First-principles data

When Mg₅VO₆ in C2/m, No. 12 is calculated with r2SCAN+U, the elastic constant C11 is 346 GPa, the elastic constant C12 is 86.0 GPa, the elastic constant C13 is 79.3 GPa, the elastic constant C22 is 345 GPa, the elastic constant C23 is 79.0 GPa and the elastic constant C33 is 351 GPa.